Relaxed structures from a DFT study of the reaction N2H4* → 2 NH2* on Mo(321) precovered with 12.6 NH per nm²

They can include metastable forms and reference structures, such as a clean host or a free molecule. Learned potentials proposed many of the starting structures, and made any amorphous part.

A slab (H14Mo66N14), relaxed in rev-vdW-DF2 with the first 30 atoms held:
94
Lattice="9.9571 0 0 -1.9914 11.1768 0 0 0 25" pbc="T T F"
Mo 0 0 6
Mo 7.966 1.863 6
Mo 5.974 3.726 6
Mo 3.983 5.588 6
Mo 1.991 7.451 6
Mo 0 9.314 6
Mo 2.987 0.532 6.841
Mo 0.996 2.395 6.841
Mo 8.961 4.258 6.841
Mo 6.97 6.121 6.841
Mo 4.978 7.983 6.841
Mo 2.987 9.846 6.841
Mo 5.974 1.065 7.683
Mo 3.983 2.927 7.683
Mo 1.991 4.79 7.683
Mo 0 6.653 7.683
Mo 7.966 8.516 7.683
Mo 5.974 10.379 7.683
Mo 8.961 1.597 8.525
Mo 6.97 3.46 8.525
Mo 4.978 5.322 8.525
Mo 2.987 7.185 8.525
Mo 0.996 9.048 8.525
Mo -0.996 10.911 8.525
Mo 3.983 0.266 9.366
Mo 1.991 2.129 9.366
Mo 0 3.992 9.366
Mo 7.966 5.854 9.366
Mo 5.974 7.717 9.366
Mo 3.983 9.58 9.366
Mo 6.963 0.817 10.184
Mo 4.976 2.665 10.195
Mo 2.984 4.532 10.191
Mo 0.986 6.395 10.188
Mo -1.012 8.262 10.188
Mo 6.957 10.123 10.193
Mo 0.01 1.32 11.044
Mo 7.972 3.185 11.046
Mo 5.976 5.051 11.047
Mo 1.988 8.771 11.042
Mo 0.001 10.627 11.047
Mo 3.984 6.91 11.051
Mo 4.987 0.011 11.922
Mo 3.004 1.877 11.918
Mo 1.004 3.736 11.903
Mo -0.992 5.612 11.907
Mo 6.972 7.464 11.919
Mo 4.977 9.35 11.918
Mo 8.059 0.524 12.792
Mo 6.079 2.378 12.787
Mo 4.083 4.24 12.772
Mo 2.069 6.076 12.791
Mo 0.085 7.946 12.796
Mo 8.034 9.798 12.8
Mo 0.944 1.132 13.624
Mo 8.997 3.079 13.626
Mo 6.955 4.859 13.631
Mo 4.964 6.77 13.645
Mo 2.945 8.6 13.63
Mo 0.938 10.464 13.633
N 5.162 3.391 14.342
N 3.267 5.337 14.299
N 1.283 7.21 14.298
N -0.725 9.063 14.317
N 7.248 10.947 14.298
N 7.131 1.491 14.36
Mo 3.706 1.864 14.386
Mo 3.739 11.136 14.384
Mo 1.774 3.694 14.456
Mo -0.24 5.601 14.522
Mo 7.731 7.427 14.463
Mo 5.71 9.324 14.51
N 2.314 0.569 15.112
N 0.328 2.39 15.1
N 8.272 4.276 15.123
N 6.29 6.108 15.101
N 4.265 8.005 15.12
N 2.308 9.883 15.105
H 7.403 1.889 15.27
H 5.348 3.761 15.285
H 3.285 5.539 15.308
H 1.394 7.334 15.315
H -0.717 9.246 15.33
H 7.349 11.052 15.318
N 1.013 4.896 15.924
N 6.946 8.633 15.923
H 2.072 0.403 16.095
H 0.094 2.229 16.087
H 8.057 4.072 16.108
H 6.085 5.951 16.096
H 4.035 7.798 16.1
H 2.08 9.707 16.09
H 0.61 4.472 16.771
H 6.557 8.219 16.78
